## gallium monoarsenide (GaAs), Cd_{Ga}, net charge -1 e
PBEsol (partly with r2SCAN force constants) + T-matrix results
remark: not checked against measurements; the defect's scattering is probably a little low; a charged defect's resonance can depend on the cell's size
f_res,min from the phonon scattering phase shifts, sharp or broad resonance: 1.6 THz

## IGZO (ZnInGaO4) [R3m], Nb_{Ga}, ordered host, defect in charge state +2
r2SCAN + T-matrix results
remark: not checked against measurements; the defect's scattering is probably a little low; a charged defect's resonance can depend on the cell's size; the real, disordered material conducts heat much less well
f_res,min from the phonon scattering phase shifts, sharp or broad resonance: 3.0 THz

## aluminium nitride (AlN), Au_{Al}, charge q = 0, 2S = 2
PBEsol (partly with r2SCAN force constants) + T-matrix results
remark: not checked against measurements; leaves out scattering by the defect's spin or reorientation; rough, as its electronic state depends on the k-points; sensitive to a small gap between the defect's levels
f_res,min from the phonon scattering phase shifts, sharp or broad resonance: 1.4 THz

## 4H-carborundum [P6_3mc], Au_{C}, 4H, C(h) site, q = +1
r2SCAN + T-matrix results
remark: not checked against measurements; the defect's scattering is probably a little low; a charged defect's resonance can depend on the cell's size
f_res,min from the phonon scattering phase shifts, sharp or broad resonance: 1.4 THz

## magnesium monoxide (MgO), Zr_{Mg}, net charge +2 e
r2SCAN + T-matrix results
remark: not checked against measurements; the defect's scattering is probably a little low; a charged defect's resonance can depend on the cell's size
f_res,min from the phonon scattering phase shifts, sharp or broad resonance: 5.5 THz

## α-aluminum(III) oxide, Sb_{Al}, charge state -2, Sb relaxed off-center
PBEsol (partly with r2SCAN force constants) + T-matrix results
remark: not checked against measurements; the defect's scattering is probably a little low; a charged defect's resonance can depend on the cell's size; the change in the bonds probably reaches beyond the atoms calculated
f_res,min from the phonon scattering phase shifts, sharp or broad resonance: 3.8 THz

## bixbyite In2O3 [Ia-3], vacancy on O's site, charge +2
r2SCAN + T-matrix results
remark: not checked against measurements; the defect's scattering is probably a little low; a charged defect's resonance can depend on the cell's size; the change in the bonds probably reaches beyond the atoms calculated; a lower structure may have been missed; this charge state may not be the stable one
f_res,min from the phonon scattering phase shifts, sharp or broad resonance: 3.8 THz

## zinc-blende aluminum monophosphide [F-43m], H_{i}, net charge -1 e
r2SCAN + T-matrix results
remark: not checked against measurements; the defect's scattering is probably a little low; a charged defect's resonance can depend on the cell's size
f_res,min from the phonon scattering phase shifts, sharp or broad resonance: 2.2 THz